DFT results

At the HSE06 level, V5Ga (Cmmm) shows an average DOS within approximately ±0.2 eV of the Fermi level of 0.574 states/eV per atom, a Hill shear modulus of 77.30 GPa, a VRH Young's modulus of 204.2 GPa, a Poisson's ratio from the Hill-averaged bulk and shear moduli of 0.321, a longitudinal acoustic velocity (polycrystalline average) of 6.590 km/s and a polycrystalline transverse sound velocity of 3.383 km/s.
According to HSE06, Al₂CuTa₃ (Pm, #6) has an average DOS within approximately ±0.2 eV of the Fermi level of 0.430 states/eV per atom.
At the HSE06 level, FeCoScGe₂ (I4̄m2, #119) shows an average DOS within approximately ±0.2 eV of the Fermi level of 0.321 states/eV per atom, a Hill shear modulus of 75.61 GPa, a VRH Young's modulus of 194.7 GPa, a stiffness matrix element C11 of 258.1 GPa, a stiffness matrix element C12 of 98.02 GPa and a stiffness matrix element C13 of 99.50 GPa.
At the LAK level, B2 nickel monoaluminide shows an average DOS within approximately ±0.2 eV of the Fermi level of 0.435 states/eV per atom and a mean Fermi velocity ⟨vF⟩ of 6.685 10⁵ m/s.
At the HSE06 level, Cd2B (P-3m1) (on the lattice of Mg2B) shows an average DOS within approximately ±0.2 eV of the Fermi level of 0.207 states/eV per atom.
According to HISS, PdMn₃C (Pm3̄m, #221) (remark: not the ground state) has an average DOS within approximately ±0.2 eV of the Fermi level of 0.279 states/eV per atom, a spin polarisation of the electronic states near the Fermi level of -10.05 % and a maximum atom-resolved spin moment of 3.982 μB.
At the r2SCAN level, BiCd₆Ba₂Sb (Amm2, #38) (on the lattice of Ba2In6BiSb) shows an average DOS within approximately ±0.2 eV of the Fermi level of 0.235 states/eV per atom.
At the PBEsol level, VNb₃ (Cmcm, #63) shows an average DOS within approximately ±0.2 eV of the Fermi level of 1.477 states/eV per atom, a Hill shear modulus of 24.40 GPa, a VRH Young's modulus of 70.08 GPa, a Poisson's ratio from the Hill-averaged bulk and shear moduli of 0.436, a longitudinal acoustic velocity (polycrystalline average) of 5.079 km/s and a polycrystalline transverse sound velocity of 1.711 km/s.
According to r2SCAN, Ta5W (P-3m1) has an average DOS within approximately ±0.2 eV of the Fermi level of 1.093 states/eV per atom.
According to r2SCAN-L, AlCuAg (P6̄m2, #187) has an average DOS within approximately ±0.2 eV of the Fermi level of 0.209 states/eV per atom and a mean Fermi velocity ⟨vF⟩ of 11.01 10⁵ m/s.
At the r2SCAN level, AlYZn4 (P6/mmm) shows an average DOS within approximately ±0.2 eV of the Fermi level of 0.277 states/eV per atom, a Drude ħω_p (rms average over x, y and z) of 5.222 eV, an ab-plane unscreened plasma frequency of 5.168 eV, a ħω_p,c of 5.330 eV, a ρ0λ averaged over transport directions of 15.34 10⁻¹⁶ Ω m² and an in-plane ρλ product of 15.95 10⁻¹⁶ Ω m².
According to PBEsol, PdCoSi (F4̄3m, #216) has an average DOS within approximately ±0.2 eV of the Fermi level of 0.617 states/eV per atom, a mean Fermi velocity ⟨vF⟩ of 4.453 10⁵ m/s, a Hill shear modulus of 64.02 GPa, a VRH Young's modulus of 173.0 GPa, a stiffness matrix element C11 of 327.0 GPa and a stiffness matrix element C12 of 127.6 GPa.
At the r2SCAN level, AlCuScLi (F4̄3m, #216) (on the lattice of LiScAuAl) shows an average DOS within approximately ±0.2 eV of the Fermi level of 0.158 states/eV per atom and a mean Fermi velocity ⟨vF⟩ of 3.273 10⁵ m/s.
According to PBEsol, WAu (Cmme) has an average DOS within approximately ±0.2 eV of the Fermi level of 0.584 states/eV per atom and a mean Fermi velocity ⟨vF⟩ of 5.088 10⁵ m/s.
At the mBEEF level, RhMo₇ (P4/mmm, #123) shows an average DOS within approximately ±0.2 eV of the Fermi level of 1.025 states/eV per atom.
At the WC level, Ti2PtPdGa2 (P-6m2) (at 12 GPa) shows an average DOS within approximately ±0.2 eV of the Fermi level of 0.582 states/eV per atom.
At the r2SCAN level, Cu₂MoMg (P4/mmm, #123) shows an average DOS within approximately ±0.2 eV of the Fermi level of 0.426 states/eV per atom, a mean Fermi velocity ⟨vF⟩ of 5.722 10⁵ m/s, a Drude ħω_p (rms average over x, y and z) of 6.067 eV, an ab-plane unscreened plasma frequency of 6.897 eV, a ħω_p,c of 3.910 eV and a ρ0λ averaged over transport directions of 10.19 10⁻¹⁶ Ω m².
According to PBEsol, SrMg2InSn (I4mm) (+1.8% shear strain between [110] and [001]) has an average DOS within approximately ±0.2 eV of the Fermi level of 0.264 states/eV per atom, a strain energy of 0.895 meV/atom and a shear stress τ of 0.577 GPa.
At the HSE06 level, Pt₂Nb (Immm, #71) (+1% uniaxial strain along [010]) shows an average DOS within approximately ±0.2 eV of the Fermi level of 0.412 states/eV per atom, a mean Fermi velocity ⟨vF⟩ of 8.002 10⁵ m/s, a strain energy of 0.911 meV/atom and a uniaxial stress σ (positive in tension) of 2.095 GPa.
According to r2SCAN, VZr₂B₄ (Immm, #71) (+2.4% biaxial strain in the (001) plane, other dimensions held) has an average DOS within approximately ±0.2 eV of the Fermi level of 0.477 states/eV per atom, a strain energy of 18.77 meV/atom and a ⟨σ∥⟩ (tension positive) of 10.70 GPa.
At the HISS level, ScBa₂O₃ (Immm, #71) shows an average DOS within approximately ±0.2 eV of the Fermi level of 0.105 states/eV per atom.
At the HSEsol level, Nb6TaZn (I4/mmm) shows an average DOS within approximately ±0.2 eV of the Fermi level of 0.903 states/eV per atom.
At the optB88-vdW level, ZnNiSc₂ (Fm3̄m, #225) shows an average DOS within approximately ±0.2 eV of the Fermi level of 0.659 states/eV per atom and a mean Fermi velocity ⟨vF⟩ of 4.010 10⁵ m/s.
According to HSE06, Sn₂Mg₂Sr (I4/mmm, #139) has an average DOS within approximately ±0.2 eV of the Fermi level of 0.367 states/eV per atom, a Hill shear modulus of 3.84 GPa, a VRH Young's modulus of 11.07 GPa, a stiffness matrix element C11 of 36.74 GPa, a stiffness matrix element C12 of 24.18 GPa and a stiffness matrix element C13 of 34.89 GPa.
According to HSE06, ZnRhHf₂ (P4/mmm, #123) has an average DOS within approximately ±0.2 eV of the Fermi level of 0.438 states/eV per atom and a mean Fermi velocity ⟨vF⟩ of 5.234 10⁵ m/s.
According to HSE06, Ti2RhC (P63/mmc) has an average DOS within approximately ±0.2 eV of the Fermi level of 0.341 states/eV per atom.
According to OFR2, SiSn (R-3m) (-0.5% uniaxial strain along [0001]) has an average DOS within approximately ±0.2 eV of the Fermi level of 0.208 states/eV per atom, a mean Fermi velocity ⟨vF⟩ of 4.394 10⁵ m/s, a strain energy of 0.439 meV/atom and a uniaxial stress σ (positive in tension) of -0.579 GPa.
According to HSE06, Mg3Ca (Pm-3m) (on the lattice of Mg3Y) has an average DOS within approximately ±0.2 eV of the Fermi level of 0.487 states/eV per atom.
At the r2SCAN+D3(BJ) level, PdNO2Cl6 (Cmmm) (at 1.5 GPa) shows an average DOS within approximately ±0.2 eV of the Fermi level of 0.569 states/eV per atom, a spin polarisation of the electronic states near the Fermi level of -69.54 % and a maximum atom-resolved spin moment of 0.137 μB.
At the r2SCAN level, Sn₂V₂Y (I4/mmm, #139) shows an average DOS within approximately ±0.2 eV of the Fermi level of 0.430 states/eV per atom.
At the PBEsol level, ScGe2 (Cmcm) (+1.2% uniaxial strain along [001]) shows an average DOS within approximately ±0.2 eV of the Fermi level of 0.378 states/eV per atom, a strain energy of 1.262 meV/atom and a uniaxial stress σ (positive in tension) of 1.900 GPa.
At the optPBE-vdW level, AgV (Pmma, #51) shows an average DOS within approximately ±0.2 eV of the Fermi level of 1.043 states/eV per atom and a mean Fermi velocity ⟨vF⟩ of 2.627 10⁵ m/s.